Calculated properties

compound, symmetry, case, method, remark, result
MnBi2S4, I41/amd, "Cr substituting for Mn, 1 in 4", HSE06, -, theoretical energy gap between occupied and unoccupied states 1.071 eV; total spin magnetic moment of the cell 1 Bohr magnetons; maximum local spin moment 4.371 Bohr magnetons
ordered PbS₀.₅Te₀.₅, Pmc2₁, -, LDA, -, theoretical energy gap between occupied and unoccupied states 0.174 eV
stannite Cu₂CdSnS₄, -, -, sX-LDA, -, theoretical energy gap between occupied and unoccupied states 1.191 eV
Sr₂AlBiO₆, P2₁/c, "neutral O monovacancy (VO) (site 2 of 3), 40-atom host supercell", r2SCAN, -, theoretical energy gap between occupied and unoccupied states 1.312 eV
Al₃NP₂, P4̄m2, "P-site Te (TeP) (site 3 of 3), substituted fraction x = 1/16", PBEsol, -, theoretical energy gap between occupied and unoccupied states 0.000 eV
Bi₈Se₃, C2/m, "Se-site Br (BrSe) (6-fold site), substituted fraction x = 1/9", r2SCAN+D3(BJ), -, theoretical energy gap between occupied and unoccupied states 0.000 eV
Ca₇CuPt₂O₁₂, C2, "Pt-site In (InPt), substituted fraction x = 1/4", HSE06, -, theoretical energy gap between occupied and unoccupied states 1.774 eV; total spin magnetic moment of the cell 1 Bohr magnetons; maximum local spin moment 0.703 Bohr magnetons
ordered InP₀.₂₅As₀.₅Sb₀.₂₅, I4̄2m, "In-site Ti (TiIn), substituted fraction x = 1/16", r2SCANh, -, theoretical energy gap between occupied and unoccupied states 0.699 eV; total spin magnetic moment of the cell 1 Bohr magnetons; maximum local spin moment 0.872 Bohr magnetons
In₂NP, Pmm2, "neutral native In interstitial (Inᵢ), 24-atom host supercell", r2SCAN+D4, -, theoretical energy gap between occupied and unoccupied states 0.000 eV
ordered Cd₀.₂₅Zn₀.₇₅Te, R3m, "neutral antisite Cd on the Te sublattice (CdTe) (site 4 of 4), 32-atom host supercell", PBEsol, -, theoretical energy gap between occupied and unoccupied states 0.000 eV
Cu2HgSnTe4, I-42m, "Pd substituting for Cu, 1 in 8", HSE06, -, theoretical energy gap between occupied and unoccupied states 0.000 eV
ordered Mg₀.₂₅Hg₀.₇₅Se₀.₅Te₀.₅, Cmm2, "neutral native Hg interstitial (Hgᵢ), 32-atom host supercell", r2SCAN+D4, -, theoretical energy gap between occupied and unoccupied states 0.147 eV
Mn₃PtS₈, R3̄m, "neutral S monovacancy (VS) (next to 2 Mn and 1 Pt), 24-atom host supercell", rVV10, "doubtful: the moment doesn't fit the electron count, so bands are partly filled on this k-mesh", theoretical energy gap between occupied and unoccupied states 0.000 eV
InGa₅Sb₆, P4̄m2, -, LDA, -, theoretical energy gap between occupied and unoccupied states 0.000 eV
Mn2SCl2, C2/m, "Cr substituting for Mn, 1 in 12", DD-r2SCANH, -, theoretical energy gap between occupied and unoccupied states 2.901 eV; total spin magnetic moment of the cell 1 Bohr magnetons; maximum local spin moment 4.559 Bohr magnetons
ordered Cd₀.₅Hg₀.₅S₀.₆₂₅Te₀.₃₇₅, Pm, "neutral S monovacancy (VS) (site 4 of 5), 32-atom host supercell", PBEsol, -, theoretical energy gap between occupied and unoccupied states 0.000 eV